Within DFT-r2SCAN, Ni$_2$Sn$_3$ [No. 194] is found to have an elastic constant C33 of 183.2 GPa, an elastic constant C44 of 61.75 GPa, a Poisson's ratio (Hill average) of 0.295, a longitudinal speed of sound in a polycrystal of 4.558 km/s, a transverse speed of sound in a polycrystal of 2.457 km/s and an elastic Debye temperature of 307.5 K.
Within DFT-PBEsol, ordered NaMg$_{0.5}$Hg$_{0.5}$F$_3$ [No. 146] is found to have an elastic constant C33 of 71.93 GPa, an elastic constant C44 of 22.32 GPa, a Poisson's ratio (Hill average) of 0.346, a longitudinal speed of sound in a polycrystal of 4.295 km/s, a transverse speed of sound in a polycrystal of 2.083 km/s and an elastic Debye temperature of 293.3 K.